HSE06+SOC run on NbRhGe in F-43m finished: ni(900 K) = 4.1e+16 cm⁻³
HSE06+SOC run on BaMgSnSb2 in Cmc21 finished: ni(300 K) = 2e+20 cm⁻³, ni(600 K) = 2.1e+20 cm⁻³, ni(900 K) = 2.4e+20 cm⁻³
r2SCAN+SOC run on CuAu-ordered InAlAs2 in P-4m2 finished: ni(600 K) = 1e+14 cm⁻³, ni(900 K) = 1.1e+16 cm⁻³
r2SCAN+SOC run on LaAlTe2 in Pm (remark: The undoped crystal's own electrons and holes change the coefficient by 10 μV/K or more up to 10¹⁸ per cm³ at 600 K and up to 10¹⁹ at 900 K, and the second set's often at heavier doping and lower temperature too. Those values hang on the gap, and on giving electrons and holes the same relaxation time. r2SCAN usually makes a gap too narrow. HSE06 gives these bands a gap of 0.56 eV) finished: ni(300 K) = 8.3e+14 cm⁻³, ni(600 K) = 2.8e+17 cm⁻³, ni(900 K) = 3e+18 cm⁻³
HSE06+SOC run on CdInAsS in R3m finished: ni(600 K) = 3.1e+15 cm⁻³, ni(900 K) = 9e+16 cm⁻³
r2SCAN+SOC run on InSiS3 in C2/m finished: ni(900 K) = 3.7e+15 cm⁻³
r2SCAN+SOC run on Y4TiO4Se4 in C2/m (remark: The undoped crystal's own electrons and holes change the coefficient by 10 μV/K or more up to 10¹⁸ per cm³ at 600 K and up to 10²⁰ at 900 K, and the second set's often at heavier doping and lower temperature too. Those values, of which some even have their sign reversed, hang on the gap, and on giving electrons and holes the same relaxation time. r2SCAN usually makes a gap too narrow. HSE06 gives these bands a gap of 1.18 eV) finished: ni(300 K) = 2.8e+14 cm⁻³, ni(600 K) = 5e+17 cm⁻³, ni(900 K) = 7.8e+18 cm⁻³
HSE06+SOC run on B27 titanium monosilicide finished: ni(300 K) = 5.4e+20 cm⁻³, ni(600 K) = 6.7e+20 cm⁻³, ni(900 K) = 8.7e+20 cm⁻³
HSE06+SOC run on CaC6 in R-3m finished: ni(300 K) = 8.1e+21 cm⁻³, ni(600 K) = 8.1e+21 cm⁻³, ni(900 K) = 8.2e+21 cm⁻³
HSE06+SOC run on CaAuScSe3 in P21/m finished: ni(300 K) = 2.1e+17 cm⁻³, ni(600 K) = 3.9e+18 cm⁻³, ni(900 K) = 1.4e+19 cm⁻³
r2SCAN+SOC run on half-Heusler LiInSn in F-43m (remark: The undoped crystal's own electrons and holes change the coefficient by 10 μV/K or more up to 10²⁰ per cm³ at 300 K, up to 10²⁰ at 600 K and up to 10²⁰ at 900 K, and the second set's often at heavier doping and lower temperature too. Those values, of which some even have their sign reversed, hang on the overlap, and on giving electrons and holes the same relaxation time. r2SCAN can close a real gap. HSE06 gives these bands no gap) finished: ni(300 K) = 7.9e+19 cm⁻³, ni(600 K) = 9.5e+19 cm⁻³, ni(900 K) = 1.3e+20 cm⁻³
r2SCAN+SOC run on TiP2S6 in Fdd2 finished: ni(900 K) = 4.3e+16 cm⁻³